DFT results

With r²SCAN+D3(BJ)-ATM, we obtain for a neutral vacancy on the indium sublattice (next to 1 In, 2 S and 1 Se) in a sheet of ordered InSe₀.₅S₀.₅ (32-atom cell) (remark: doubtful) a workfunction of 6.23 eV.
With BEEF-vdW, we obtain for the (112̄0) facet of Sr₂SbBr (R3̄m) (7.1 Å film) a surface formation energy of 0.61 J m⁻².
With DFT-r2SCAN, we obtain for Ca3PbGe2O8 (C2) a mean clamped-ion dielectric constant of 3.620 and a direction-averaged n(0) of 1.903.
Calculations on a free-standing 2D crystal of TaHfS₂Se₂ (C2/m) (2 layers) with rVV10 yield an average DOS within approximately ±0.2 eV of the Fermi level of 0.418 states/eV per atom.
Calculations on germanium-site antimony in GaMnGe (P4/nmm) (1 in 8) with DFT-r2SCAN yield an a of 4.069 Å, a unit-cell parameter c of 5.931 Å, a mean distance between the dopant and its 9 nearest neighbours of 2.818 Å and a lattice volume change on a per-atom basis of 2.244 %.
With DFT-PBEsol, we obtain for the (112̄0) facet of ZrHf₂SiC₄ (P3m1) (5.2 Å film) a surface formation energy of 1.94 J m⁻².
Calculations on oxygen-site chlorine (4-fold site) in VCuMgO₄ (Cmcm) (1 in 16) with optB88-vdW yield a total spin magnetic moment of the cell of 0.997 Bohr magnetons and a largest on-site spin moment of 0.828 Bohr magnetons.
With DFT-HSE06, we obtain for ScSeS (P2₁) (remark: doubtful) a calculated Eg (direct) of 1.540 eV.
Calculations on Pd substituting for Pt in Pt2Ag (I4/mmm) (1 in 18) with DFT-PBEsol yield a substitution energy of -0.12 eV.
With DFT (LDA), we obtain for the (100) facet of Cs₂GeCl₅Br (I4mm) (7.3 Å film) (remark: doubtful: it includes the strain energy of another functional's geometry) a surface formation energy of 0.16 J m⁻².
With DFT-PBEsol, we obtain for ScAgW2O8 (I-4m2) an atomic volume of 13.6 Å³ per atom.
Calculations on thallium fluoride (TlF) (Pmmn) with SevenNet-0 (machine-learned potential) (remark: doubtful: it relaxed to a cell whose proportions differ from the given one's by over 8%) yield a ΔEf of -1.71 eV per atom. When TlF (Pbcm) is measured, the formation enthalpy is -324.7 kJ/mol (298 K).
Calculations on the (110) facet of Al₅Ni₂Co₂Ru (P4mm) (6.2 Å film) with DFT-HSE06 yield a total magnetic moment per atom of 0.23 Bohr magnetons per atom.
Calculations on Pd₃Sc₃Mg₂ (P6₃/mcm) with OFR2 yield an average DOS within approximately ±0.4 eV of the Fermi level of 0.752 states/eV per atom.
Calculations on Ga₂TaTi₃C₂ (P3m1) with DFT (LDA) yield an average DOS within approximately ±0.2 eV of the Fermi level of 0.380 states/eV per atom.
With HSEsol, we obtain for phosphorus-site selenium (site 1 of 8) in Al₃Ga₃B₂P₈ (R3m) (1 in 24) (remark: doubtful: the k-mesh, or the interpolation on it, may be too coarse) a calculated largest gap near EF of 0.344 eV, a calculated HOMO-LUMO gap of 0.000 eV, a total spin magnetic moment of the cell of 1 Bohr magnetons and a largest on-site spin moment of 0.139 Bohr magnetons.
With r²SCAN+rVV10+SOC, we obtain for PbAl₁₅Cu₈Ca₂ (C2) an average DOS within approximately ±0.4 eV of the Fermi level of 0.234 states/eV per atom.
Calculations on a (110)-oriented slab of gallium nitride (GaN) (about 8 Å thick, with In for the outermost Ga) with DFT-PBEsol (remark: doubtful) yield a workfunction of 3.88 eV.
Calculations on the (100) facet of anti-B-sesquioxide-type magnesium nitride (15.3 Å film) with DFT-PBEsol yield an ionization potential of 4.20 eV.
Calculations on the (001) surface of CdZnGe2O6 (C2/c) (5.3 Å film) with DFT-r2SCAN yield a surface formation energy of 1.45 J m⁻².
With DFT-HSE06, we obtain for nitrogen-site oxygen (next to 4 Ga and 2 Sc) in AlGa₂Sc₂N₅ (C2/m) (1 in 15) a calculated largest gap near EF of 2.701 eV and a calculated HOMO-LUMO gap of 0.000 eV.
With DFT-r2SCAN, we obtain for the (101̄0) facet of Ni₂CoFe (P3̄m1) (4.3 Å film) an average DOS within approximately ±0.2 eV of the Fermi level of 1.005 states/eV per atom, a spin polarization near the Fermi level of -69.53 % and a largest on-site spin moment of 2.957 Bohr magnetons.
Calculations on Fr₃HBr₂ (P3̄m1) with DFT-HSE06 yield an a of 5.083 Å, a unit-cell parameter c of 12.60 Å, a theoretical density of 4.889 g/cm³, a mean distance to the closest neighbouring atom of 3.567 Å and a mean interatomic distance between bromine and its 6 nearest neighbouring atoms of 3.706 Å.
With DFT-r2SCAN, we obtain for bismuth-site lithium in rhombohedral bismuth ferrite (1 in 8) a total spin magnetic moment of the cell of 2 Bohr magnetons and a largest on-site spin moment of 3.879 Bohr magnetons.
Calculations on indium tantalate (InTaO₄) (Pnc2) with RS-DDH yield a calculated largest gap near EF of 5.518 eV and a calculated HOMO-LUMO gap of 5.518 eV.
Calculations on InAlSe₅ (Cc) with r²SCAN+D3(BJ) yield a directionally averaged hole effective mass (harmonic mean) of 1.256 m0 and a mixing energy relative to In₂Se₅ and Al₂Se₅ in the Cc structure of 10.07 meV/atom.
Calculations on the (100) facet of Au₂Ca₂Ba (I4/mmm) (7.2 Å film) with DFT-r2SCAN yield a workfunction of 2.77 eV.
Calculations on Bi3AsSe3O4 (Amm2) with SevenNet-l3i5 (machine-learned potential) yield an atomic volume of 19.6 Å³ per atom.
With DFT (LDA), we obtain for a free-standing 2D crystal of GeBiTe₃ (P3̄1m) (3 layers) a directionally averaged hole effective mass (harmonic mean) of 0.534 m0.
With rVV10, we obtain for tin-site lead in tin telluride (SnTe) (Pnma) (1 in 16) a substitution energy of -0.12 eV.
With mBJ, we obtain for selenium-site sulfur (next to 3 Be and 1 Mg) in Be₂MgSe₃ (Cc) (16.7% S) a calculated largest gap near EF of 3.678 eV and a calculated HOMO-LUMO gap of 3.678 eV.
With DFT-PBEsol, we obtain for HgZnSeTe (C2) an atomic volume of 28.1 Å³ per atom.